Ti2Co3Al3 [R3m] was studied in EAM (force field), where its G_VRH equals 36.71 GPa, its E_Hill equals 96.69 GPa, its C11 equals 169.5 GPa, its C12 equals 78.03 GPa, its C13 equals 52.56 GPa and its C33 equals 112.5 GPa.

MgMn6Sn5Ge [P6mm] was studied in PET-OMat-S (machine-learned potential), where its G_VRH equals 49.97 GPa, its E_Hill equals 124.8 GPa, its Γ-point frequency of the computational cell's topmost phonon branch equals 258.5 cm^-1, its energy relative to the composition-weighted average of MgMn6Sn6 and MgMn6Ge6 in their P6/mmm forms equals 33.59 meV atom⁻¹, its Poisson's ratio (Voigt–Reuss–Hill average) equals 0.249 and its polycrystalline P-wave velocity equals 4.438 km s⁻¹.